Calculated properties

- Mo1 Si2 (space group I4/mmm, #139), C11b, uniaxial tension along [001] superimposed on a constant 8 GPa hydrostatic pressure, remaining stresses relaxed, stress and strain zeroed at the hydrostatic state: r²SCAN distance between the Mo-Si neighbours that the load stretches most (at 0% tensile strain) 2.592 Å, distance between the Mo-Si neighbours that the load stretches most (at 1% tensile strain) 2.619 Å, distance between the Mo-Si neighbours that the load stretches most (at 2.5% tensile strain) 2.660 Å, distance between the Mo-Si neighbours that the load stretches most (at 5% tensile strain) 2.731 Å, distance between the Mo-Si neighbours that the load stretches most (at 7.5% tensile strain) 2.804 Å, distance between the Mo-Si neighbours that the load stretches most (at 10% tensile strain) 2.879 Å